[GGA-PBEsol] Ti6CoNi2Pd3 (Cmmm): aggregate shear-wave velocity V_S = 2.558 km s⁻¹, elastic Debye temperature θ_D = 356.9 K
[vdW-DF2] In4AlAs3Sb2 (010) (Cm), 8.7 Å film: electron affinity χ = 4.33 eV
[rVV10] TaMoS2Se2 (P3m1), neutral native Mo interstitial, 36-atom cell (remark: doubtful: the cells may differ in a second way, such as a distortion that only some of them made, so their differences needn't come from the stated change): D(E) averaged from about 0.4 eV below to about 0.4 eV above E_F = 0.450 states/eV per atom
[HSE06 hybrid DFT] Mg2GeSiO6 (P2_1/c), neutral Ge monovacancy, 40-atom cell: calculated width of the largest electronic gap close to E_F = 4.038 eV, calculated occupied-unoccupied gap = 1.195 eV, total spin moment per cell = 4 μ_B, largest local spin magnetic moment μ_spin = 0.612 μ_B
[r2SCAN meta-GGA] InAlPAs (100) (Pmn2_1), 10.2 Å film: electron affinity χ = 4.16 eV
[HSE06 hybrid DFT] YAu8Al2 (110) (C2/m), 4.0 Å film: D(E) averaged from about 0.2 eV below to about 0.2 eV above E_F = 0.274 states/eV per atom
[r2SCAN meta-GGA] SnCSi6 (I2_12_12_1): ρ = 3.381 g/cm³, mean nearest-neighbour distance = 2.184 Å, lattice parameter a = 5.279 Å, b = 5.376 Å, lattice parameter c = 20.72 Å, average nearest-neighbor distance around C (CN = 4) = 1.983 Å
[GGA-PBEsol] Ta6WMo5 (Immm): mean atomic volume = 16.3 Å3/atom
[GGA-PBEsol] In4GaP4Sb (Imm2), (100) surface, 4.2 Å film: ionization energy = 4.59 eV
[HSE06 hybrid DFT] ZrNb2P (Cmcm), neutral Zr on the Nb site, 24-atom cell, from the pure elements (remark: doubtful: it includes the strain energy of another functional's geometry): E_f = 0.24 eV
[GGA-PBEsol] rock-salt TiN, Si atom occupying a Ti lattice site, 1 in 27: D(E) averaged from about 0.4 eV below to about 0.4 eV above E_F = 0.385 states/eV per atom
[GGA-PBEsol] IrB3 (11-20) (P-6m2), 7.3 Å film: electron work function = 5.50 eV
[TPSS] alpha-cristobalite BeF2 (001) (P4_12_12), 6.6 Å film: ionization energy = 9.46 eV
[GGA-PBEsol] Fe5CoNi2 (P1), close pair: D(E) averaged from about 0.4 eV below to about 0.4 eV above E_F = 1.027 states/eV per atom, spin polarization around the Fermi energy = -39.77 %, total spin moment per cell = 31.46 μ_B, largest local spin magnetic moment μ_spin = 2.583 μ_B, pairwise interaction energy ΔE_int (positive = repulsive) = 0.073 eV
[r2SCAN meta-GGA] Zr3WN6 (Cmc21), neutral N vacancy (site 3 of 4), 40-atom cell, from the pure elements (remark: doubtful: it includes the strain energy of another functional's geometry): E_f = 3.02 eV
[WC] Zr2InAl (P4/mmm): D(E) averaged from about 0.4 eV below to about 0.4 eV above E_F = 0.663 states/eV per atom
[SevenNet-l3i5 (machine-learned potential)] TaW5Mo6 (001) (Immm), 6.7 Å film: surface energy = 2.82 J/m^2
[rVV10] Pd2Ni6N, film with its surfaces parallel to the (111) planes, about 8 Å thick (on the ordered crystal's own axes), with Cu for the outermost Ni: net magnetization = 0.10 Bohr magnetons per atom
[r2SCAN meta-GGA] RbSc2F7 (Cmmm): Hill shear modulus = 42.94 GPa, Hill-averaged Young's modulus = 110.2 GPa, ν (Hill average) = 0.283, aggregate compressional wave velocity V_P = 6.310 km s⁻¹, aggregate shear-wave velocity V_S = 3.473 km s⁻¹, elastic Debye temperature θ_D = 473.9 K
[TM] HfAgCuIn, film with its surfaces parallel to the (110) planes, about 14 Å thick, with Au for the outermost Ag: electron work function = 4.48 eV
[optPBE-vdW] Pu2Ni2Sn (P4/mbm), (100) surface, 3.5 Å film (remark: not the ground state): net magnetization = 2.20 Bohr magnetons per atom
[PET-OMat-S (machine-learned potential)] La5Pb3S (P6_3/mcm), neutral S monovacancy, 36-atom cell, from the pure elements: E_f = 4.29 eV
[HSE06 hybrid DFT] Ga2PAs, film with its surfaces parallel to the (010) planes, about 14 Å thick ({11-20} on the underlying hexagonal axes), with N for the outermost As: electron affinity χ = 3.91 eV
[rMS-RPBEl] Ru2PtGa3, film with its surfaces parallel to the (010) planes, about 13 Å thick ({110} on the underlying cubic axes), with Fe for the outermost Ru: net magnetization = 0.36 Bohr magnetons per atom